DFT results

r2SCAN+rVV10 run on La4AsTeSe2 (P2/m) (remark: metallic, and in good metals electrons carry most of the heat) finished: B/G = 1.88, longitudinal wave speed c_L = 4.32 km s⁻¹, shear wave velocity = 2.41 km s⁻¹, average sound speed v_avg = 2.68 km s⁻¹, Debye temperature = 257 K, κ_ph,min = 0.53 W/m-K